Task: estimate the r2SCAN+rVV10 result for LiBeSnF5 in C2/m, monoclinic.
Answer: enthalpy of formation -2.95 eV/atom

Q: What does PBEsol give for vanadium antimonate in Pmn21, orthorhombic?
A: The enthalpy of formation is -1.94 eV/atom.